First-principles data

1. CaNiN (space group P42/mmc): r²SCAN+DMFT at 600 K with no U on the anions, paramagnetic, from the conductivity under 0.5 eV plasma energy of the conductivity under 0.5 eV by DMFT 3.80 eV
2. Co2NbSn (space group Fm-3m), double counting: fixed, bands: r2scan, kelvin: 600, wavelength: 5000: r²SCAN+DMFT at 600 K with a fixed double counting, paramagnetic, from the conductivity under 0.5 eV plasma energy of the conductivity under 0.5 eV by DMFT 3.11 eV
3. NiCoO3 (space group R-3): r²SCAN+DMFT at 600 K with no U on the anions, paramagnetic, from the conductivity under 0.5 eV plasma energy of the conductivity under 0.5 eV by DMFT 2.46 eV
4. Y6MnBi2 (space group P-62m): r²SCAN+DMFT at 600 K with a fixed double counting, paramagnetic, from the conductivity under 0.5 eV plasma energy of the conductivity under 0.5 eV by DMFT 2.79 eV
5. D019 Mn3Ge: r²SCAN+DMFT at 600 K with a fixed double counting, paramagnetic, from the conductivity under 0.5 eV plasma energy of the conductivity under 0.5 eV by DMFT 3.68 eV
6. W2Fe3Si (space group P63/mmc): r²SCAN+DMFT at 600 K with a fixed double counting, paramagnetic, from the conductivity under 0.5 eV plasma energy of the conductivity under 0.5 eV by DMFT 4.79 eV
7. Ni2MnGa (space group I4/mmm): r²SCAN+DMFT at 600 K with a fixed double counting, paramagnetic, from the conductivity under 0.5 eV plasma energy of the conductivity under 0.5 eV by DMFT 4.10 eV
8. YCoNi (space group Imma): r²SCAN+DMFT at 600 K with a fixed double counting, paramagnetic, from the conductivity under 0.5 eV plasma energy of the conductivity under 0.5 eV by DMFT 4.06 eV
9. Mn2Rh (space group Cmcm): r²SCAN+DMFT at 600 K with a fixed double counting, paramagnetic, from the conductivity under 0.5 eV plasma energy of the conductivity under 0.5 eV by DMFT 4.38 eV
10. rock-salt TiN: r²SCAN+DMFT at 600 K with no U on the anions, paramagnetic, from the conductivity under 0.5 eV plasma energy of the conductivity under 0.5 eV by DMFT 7.24 eV
11. MgFeCo (space group Imma), double counting: fixed, bands: r2scan, kelvin: 600, wavelength: 5000: r²SCAN+DMFT at 600 K with a fixed double counting, paramagnetic, from the conductivity under 0.5 eV plasma energy of the conductivity under 0.5 eV by DMFT 4.67 eV
12. Co3Ni (space group P63/mmc): r²SCAN+DMFT at 600 K with a fixed double counting, paramagnetic, from the conductivity under 0.5 eV plasma energy of the conductivity under 0.5 eV by DMFT 6.06 eV